tetragonal Fe2CoIr in #123 | r2SCAN+rVV10 | magnetic moment per atom 2.27 Bohr magnetons per atom
rhombohedral SiBCP in #160 | PBE | magnetic moment per atom 0.00 Bohr magnetons per atom
hexagonal LiMgGe in #189 | PBE | magnetic moment per atom 0.00 Bohr magnetons per atom
orthorhombic Ta2N3 in #63 | r²SCAN | magnetic moment per atom 0.00 Bohr magnetons per atom
rhombohedral CsPt2S3 in #166 | HSEsol | magnetic moment per atom 0.00 Bohr magnetons per atom
monoclinic RbScInSe3 in #12 | r²SCAN | magnetic moment per atom 0.00 Bohr magnetons per atom
hexagonal ThRuP in #194 | r2SCAN+rVV10 | magnetic moment per atom 0.00 Bohr magnetons per atom
tetragonal BaYb4O5 in #87 | r²SCAN | magnetic moment per atom 0.00 Bohr magnetons per atom
monoclinic Sr2MgSi2O7 in #14 | HSE06 | magnetic moment per atom 0.00 Bohr magnetons per atom
tetragonal Sr4PS2Cl in #139 | r²SCAN | magnetic moment per atom 0.00 Bohr magnetons per atom
rhombohedral CuFe(BO3)2 in #148 | r2SCAN+U | magnetic moment per atom 0.30 Bohr magnetons per atom
hexagonal Ba3BiGaO3 in #176 | r²SCAN | magnetic moment per atom 0.00 Bohr magnetons per atom
trigonal Li2PdC2 in #164 | r²SCAN | magnetic moment per atom 0.00 Bohr magnetons per atom
monoclinic Rb2Sn2IF5 in #8 | HSE06 | magnetic moment per atom 0.00 Bohr magnetons per atom
orthorhombic BaAl4S7 in #31 | r2SCANh | magnetic moment per atom 0.00 Bohr magnetons per atom
Rb4ZnSb2 in R-3m | PBE | magnetic moment per atom 0.00 Bohr magnetons per atom
tetragonal UGeSe in #129 | PBE | magnetic moment per atom 0.00 Bohr magnetons per atom
rhombohedral PbSnO3 in #148 | r2SCAN+rVV10 | magnetic moment per atom 0.00 Bohr magnetons per atom
trigonal CaBe2P2 in #164 | PBE | magnetic moment per atom 0.00 Bohr magnetons per atom
trigonal La6Os6Cu2Br3 in #156 | PBE | magnetic moment per atom 0.00 Bohr magnetons per atom
anti-Ruddlesden-Popper Ba4Sb2O in #139 | r²SCAN | magnetic moment per atom 0.00 Bohr magnetons per atom
orthorhombic Ho3Pd4Si4 in #71 | PBE (remark: 4f moments left out) | magnetic moment per atom 0.00 Bohr magnetons per atom
CaTaMoO6 in P21 | r2SCAN+U | magnetic moment per atom 0.00 Bohr magnetons per atom
tetragonal Cs2RbMnCl5 in #140 | PBE | magnetic moment per atom 0.00 Bohr magnetons per atom
monoclinic K2V2O5 in #9 | r2SCAN+U | magnetic moment per atom 0.22 Bohr magnetons per atom
orthorhombic LuUB8 in #65 | r²SCAN | magnetic moment per atom 0.00 Bohr magnetons per atom
monoclinic Fe4NiP in #12 | r²SCAN | magnetic moment per atom 1.81 Bohr magnetons per atom
monoclinic Y4MnFe3O12 in #14 | HSE06 | magnetic moment per atom 0.00 Bohr magnetons per atom
tetragonal Ti4MoAl3 in #139 | r²SCAN | magnetic moment per atom 0.00 Bohr magnetons per atom
trigonal LaSiI in #164 | r2SCAN+rVV10 | magnetic moment per atom 0.00 Bohr magnetons per atom
orthorhombic MnPdF4 in #30 | r2SCAN+U | magnetic moment per atom 0.00 Bohr magnetons per atom
monoclinic AsTe2 in #12 | r2SCAN+rVV10 | magnetic moment per atom 0.00 Bohr magnetons per atom